Computed values

Formula, Symmetry, Theory, Result
orthorhombic Sc2ZrN2, Immm, r2SCAN, stiffness matrix element C11 359 GPa; stiffness matrix element C12 83.9 GPa; stiffness matrix element C13 73.5 GPa; stiffness matrix element C22 306 GPa; stiffness matrix element C23 94.4 GPa; stiffness matrix element C33 297 GPa
orthorhombic CaMn2O4, Pbcm, r²SCAN+U, stiffness matrix element C44 97.2 GPa; stiffness matrix element C55 65.0 GPa; stiffness matrix element C66 71.3 GPa
monoclinic Y3Ag2In4, C2/m, r2SCAN, stiffness matrix element C44 44.6 GPa; stiffness matrix element C55 32.9 GPa; stiffness matrix element C66 40.9 GPa; stiffness matrix element C15 -14.1 GPa; stiffness matrix element C25 -3.9 GPa; stiffness matrix element C35 -9.8 GPa
orthorhombic Ca2Pd2Ge3, Cmcm, r2SCAN, stiffness matrix element C44 56.8 GPa; stiffness matrix element C55 50.6 GPa; stiffness matrix element C66 39.0 GPa
hexagonal Nb2Cu3Al, P63/mmc, r2SCAN, stiffness matrix element C11 272 GPa; stiffness matrix element C12 136 GPa; stiffness matrix element C13 115 GPa; stiffness matrix element C33 298 GPa; stiffness matrix element C44 88.0 GPa
triclinic Cr6CN3, P1, r2SCAN, stiffness matrix element C45 16.3 GPa; stiffness matrix element C46 2.3 GPa; stiffness matrix element C56 -24.4 GPa
orthorhombic Sr3V2H2O5, Immm, r2SCAN, stiffness matrix element C11 200 GPa; stiffness matrix element C12 50.0 GPa; stiffness matrix element C13 56.2 GPa; stiffness matrix element C22 289 GPa; stiffness matrix element C23 86.4 GPa; stiffness matrix element C33 266 GPa
orthorhombic V3Ru4Ga, Pmmm, r2SCAN, stiffness matrix element C11 387 GPa; stiffness matrix element C12 177 GPa; stiffness matrix element C13 179 GPa; stiffness matrix element C22 401 GPa; stiffness matrix element C23 180 GPa; stiffness matrix element C33 397 GPa
monoclinic Zr2Mn3Fe, C2, r2SCAN, stiffness matrix element C11 182 GPa; stiffness matrix element C12 52.1 GPa; stiffness matrix element C13 35.1 GPa; stiffness matrix element C22 159 GPa; stiffness matrix element C23 44.0 GPa; stiffness matrix element C33 197 GPa
orthorhombic NbGaSi, Cmcm, r2SCAN, stiffness matrix element C44 125 GPa; stiffness matrix element C55 153 GPa; stiffness matrix element C66 114 GPa
orthorhombic Ag3Au3In2, Pmmm, r2SCAN, stiffness matrix element C11 130 GPa; stiffness matrix element C12 86.9 GPa; stiffness matrix element C13 110 GPa; stiffness matrix element C22 126 GPa; stiffness matrix element C23 99.9 GPa; stiffness matrix element C33 126 GPa
monoclinic Ca2Fe2Ge2N, C2/m, r2SCAN, stiffness matrix element C11 168 GPa; stiffness matrix element C12 32.9 GPa; stiffness matrix element C13 44.4 GPa; stiffness matrix element C22 128 GPa; stiffness matrix element C23 69.7 GPa; stiffness matrix element C33 126 GPa